Formula	Space group	Case	Method	Calculated band gap [eV]
C14H24N2NiO15P4	C2/c	under 2 GPa	hybrid DFT (HSE06)	3.95